DFT results

compound	symmetry	theory	result
CuPdCl6	C2/m	r²SCAN+rVV10	density of states effective mass of holes 4.6 m0; effective DOS Nv (T = 300 K) 2.5e+20 per cm³; splitting between the top valence band and the next same-spin band 0.45 eV
Na(NH3)I	P21/m	r²SCAN+rVV10	density of states effective mass of holes 1.6 m0; effective DOS Nv (T = 300 K) 5.2e+19 per cm³; energy offset between the first and second valence bands 0.23 eV
SrSnBr4	C2/m	r²SCAN+rVV10	density of states effective mass of holes 2.0 m0; effective DOS Nv (T = 300 K) 7.2e+19 per cm³; energy offset between the first and second valence bands 1.26 eV
C7H7LiO4	P21/c	r²SCAN+rVV10	density of states effective mass of holes 10 m0; effective DOS Nv (T = 300 K) 8.4e+20 per cm³; energy offset between the first and second valence bands 0.00 eV